Simulation summary

compound & case & functional & shortest bond length from Hf to hydroxide [Å] & longest bond length from Hf to hydroxide [Å] \\
\hline
[Hf(OH)$_{6}$]2- in aqueous media & singlet with an octahedral ligand arrangement & B3LYP-D4/C-PCM with no outer waters & 2.108 & 2.126 \\